DFT results

Formula & System & Theory & Remark & Segregation energy (mid-slab reference, negative values favourable) [eV per N] \\
\hline
freestanding ZrO₂ membrane with (101) faces and 6 cation layers, derived from the tetragonal P42/nmc polymorph & indexed on a 3.6 × 3.6 × 5.2 Å cell, bare, doped with 1 N for O and 1 F for O per 45 Å² cell, dopants in the outermost cation layer & LDA on r2SCAN+rVV10 geometries & the same calculation in r2SCAN+rVV10 missed its lab check & -0.919 \\
substrate-free Hf₀.₅Zr₀.₅O₂ film with a thickness of 6 cation layers, cut parallel to the (010) plane of the polar Pca21 crystal & polar axis c, Hf and Zr in alternate planes, 2×1 cell, bare, doped with 2 N for O and 1 O vacancy per 53 Å² cell, dopants in the outermost cation layer & PBEsol on r2SCAN+rVV10 geometries & the same calculation in r2SCAN+rVV10 missed its lab check; the doped film is only metastable with the dopants in the middle; includes a rearrangement of a face with the dopants in the middle & -0.092 \\
M-phase (P21/c) HfO₂ (001) film with 6 layers of metal ions and vacuum on both sides & 2×1 cell, bare, doped with 1 N for O and 1 F for O per 53 Å² cell, dopants in the outermost cation layer & LDA on r2SCAN+rVV10 geometries & the same calculation in r2SCAN+rVV10 missed its lab check & -0.928 \\